[EAM (force field)] Ta2Cu3Ni3 in P-6m2: B0 = 202 GPa
[HSE06+D3] Po3Bi2, sheet, two layers, turned 180°, Po over Po: electron affinity (EA) = 4.40 eV
[DFT (r2SCAN)] HfTiIr2 in Pmma, 2 + 2 superlattice: density of electronic states g(E) within roughly 0.4 eV on either side of the Fermi level = 0.758 states/eV per atom
[DFT-PBEsol] Mg2GeSiN4 in I-4: cell volume per atom = 11.2 A^3/atom
[GFN1-xTB (tight binding)] ZrWSe4 in R3m, 1 + 1 superlattice (remark: doubtful: it relaxed to a cell whose proportions differ from the given one's by over 8%): cell volume per atom = 21.1 A^3/atom
[DFT-PBEsol] CuPN2 in I-42d: effective mass of electrons = 0.42 m0
[MACE-MPA-0 (machine-learned potential)] FeCo2Ni2 in P4/n, 2 + 2 superlattice: E_f = -0.02 eV atom⁻¹
[PET-OMat-S (machine-learned potential)] CoCuF4 in P-421m, 2 + 2 superlattice: cell volume per atom = 11.8 A^3/atom
[DFT (r2SCAN)] MgZnC in P4/mmm, 4 + 4 superlattice: strong-absorption edge at α = 10 × 10⁴ cm⁻¹ = 2.168 eV, R at 589 nm = 31.71 %, refractive index at 589 nm = 3.522, extinction coefficient k at 589 nm = 0.429, refractive index at 193 nm = 1.932, extinction coefficient k at 193 nm = 2.153
[DFT-PBEsol] Re2S2TeSe in Imm2, 1 + 1 superlattice: cell volume per atom = 19.8 A^3/atom
[MACE-MPA-0 (machine-learned potential)] Nb2CrIr in P4/mmm: cell volume per atom = 15.6 A^3/atom
[MACE-MPA-0 (machine-learned potential)] LaBrClI in Pm, 1 + 1 superlattice: E_f = -2.16 eV atom⁻¹